Computed values

| Crystal | System | Method | Remark | ¹⁷O A-tensor eigenvalue of smallest magnitude [MHz] | Intermediate-magnitude principal value of the ¹⁷O hyperfine tensor [MHz] | Largest-magnitude principal value of the ¹⁷O hyperfine tensor [MHz] | Core-polarisation term of the isotropic ¹⁷O HFCC [MHz] |
|---|---|---|---|---|---|---|---|
| monoclinic hafnium oxide | Y-for-Hf substitution next to a Si-for-Hf substitution (Y_{Hf}–Si_{Hf}), charge 0, spin 1/2, about C1 symmetry, nucleus: O with 1 Si at 1.74 Å, 1 Hf at 2.24 Å and 1 Y at 2.77 Å, 2.13 Å from the atom with the most spin | HSE06 | a lower, rearranged state exists | 6.91 | 7.31 | -220 | 64.7 |